Calculations on CH3CHOH adsorbed on PF3-precovered Mo(110) with 3.6 PF3 per nm² (1.12 nm² cell) with rev-vdW-DF2 yield a r(O–H) within the adsorbate of 0.98 angstrom.